Crystal & Symmetry & System & Theory & Remark & Result \\
\hline
B19 PtV & - & (001) face, 9.5 Å film & r²SCAN+SOC & - & workfunction 5.1 eV \\
AgBa$_{2}$O$_{6}$Sb & I4/m, #87 & (100) face, 8.4 Å film & HSE03 & - & E$_{vac}$ − E$_{VBM}$ 6.4 eV \\
GeNbTa & Pnma, #62 & - & DFT-r2SCAN & - & mean density of states in a window of roughly ±0.4 eV centred on E$_{F}$ 0.367 states/eV per atom \\
Ir$_{2}$Nb$_{5}$Zr & P$\bar{4}$m2, #115 & - & AM05 & doubtful: it includes the strain energy of another functional's geometry & heat of formation -0.4 eV per atom \\
NbMoCr2C2 & P4mm & (110) surface, 8.6 Å film & DFT-PBEsol & - & E$_{surf}$ 2.1 J/m^2 \\
C$_{2}$Ca$_{2}$CoN$_{2}$ & C2/c, #15 & copper on the cobalt site, 1 in 4 & DFT-PBEsol & doubtful: it relaxed to a cell whose proportions differ from the given one's by over 8% & mean density of states in a window of roughly ±0.4 eV centred on E$_{F}$ 0.247 states/eV per atom \\
P$_{2}$Sr$_{2}$Zn & Ibam, #72 & - & MACE-MPA-0 (machine-learned potential) & - & Debye temperature from elastic constants 282.9 K \\
AlB2-type magnesium diboride & P6/mmm, #191 & - & TM & - & mean density of states in a window of roughly ±0.4 eV centred on E$_{F}$ 0.227 states/eV per atom \\